Computed values

Crystal  Case  Functional  Remark  Defect level (+1/0) above E_V of silicon [eV]  Distance of the (+1/0) trap level below E_C of Si [eV]  Thermodynamic transition level ε(+1/0) relative to the valence band maximum of amorphous SiO2 [eV]  CTL (+1/0) depth below the a-SiO2 CBM [eV]
interstitial H near the interface of SiO2 on Si(001) (model 3)  5.6 Å into the amorphous SiO2 from interface 1, bonded to 1 O at charge +1, bonded to 1 Si at charge -1  HSE06 hybrid DFT  one site in one model; one charge is only metastable; a lower state of another sort isn't counted; this method missed its lab check  1.66  -0.54  5.43  2.04